Computed values

rSCAN predicts that ordered Hf0.5Zr0.5Ni3 (P-6m2) (ε_[11-20] = +3%, uniaxial) has a density of states within about 0.2 eV of the Fermi energy of 0.259 states/eV per atom.